Simulation summary

DFT (PBEsol) gives rhombohedral Hg2 S1 Se4 Zn3 in R3m (+1.2% biaxial strain in the (11-20) plane) a lowest zone-center optical phonon frequency (negative if imaginary) of 19.89 cm^-1.
DFT (PBEsol) predicts that SrSbS2Cl in C2/m has a lowest zone-center optical phonon frequency (negative if imaginary) of 21.18 cm^-1, a one-third of the trace of the high-frequency dielectric tensor of 5.838 and a static refractive index n(0) averaged over directions of 2.416.
DFT (PBEsol) predicts that trigonal Be1 H1 Sb1 Sr1 in P3m1 (-1.5% uniaxial strain along [0001]) has a lowest zone-center optical phonon frequency (negative if imaginary) of 128.9 cm^-1.
DFT (PBEsol) gives MgNbCuNi in F-43m a lowest zone-center optical phonon frequency (negative if imaginary) of 128.0 cm^-1, a λ of 0.263 and a 300 K electron mean free path of 5.978 nm.
DFT (LDA) predicts that rhombohedral B1 Ga1 P2 in R3m has a lowest zone-center optical phonon frequency (negative if imaginary) of 120.7 cm^-1.
DFT (LDA) predicts that rhombohedral Ge1 S4 Sb2 in R-3m has a lowest zone-center optical phonon frequency (negative if imaginary) of 47.26 cm^-1.
r²SCAN+D3(BJ) gives ZnSc2SnN4 in I-4 (on the lattice of ZnAl2SnN4) a lowest zone-center optical phonon frequency (negative if imaginary) of 141.2 cm^-1, a one-third of the trace of the high-frequency dielectric tensor of 6.127, a static refractive index n(0) averaged over directions of 2.475 and a birefringence n$_{∥}$ − n$_{⊥}$ relative to the optic axis of -0.015.
DFT (r2SCAN) predicts that monoclinic Ge1 O4 Si1 in Cc (+1.6% biaxial strain in the (001) plane) has a lowest zone-center optical phonon frequency (negative if imaginary) of 32.11 cm^-1, a one-third of the trace of the high-frequency dielectric tensor of 2.314 and a static refractive index n(0) averaged over directions of 1.521.